DFT results

crystal  space group  system  method  density of electronic states g(E) within roughly 0.2 eV on either side of the Fermi level [states/eV per atom]
CaRuP  P4/nmm, No. 129  (101) surface plane, 10.4 Å thick  MS-PBEl  0.678